{"compound": "chalcopyrite LiInSe2", "space_group": "I-42d, No. 122", "method": "r2SCAN with spin-orbit coupling", "overall weight of one spin axis in the VB-edge spin texture with the r2SCAN meta-GGA [%]": 50, "spin splitting at the bottom of the conduction band with the r2SCAN meta-GGA [meV]": 0.000, "linear-in-k spin-splitting parameter of the conduction band edge from r²SCAN [eV Å]": 0.02, "Rashba contribution to the spin texture at the conduction band edge (r2SCAN) [%]": 0.00, "r2SCAN VBM valley splitting [meV]": 0.000}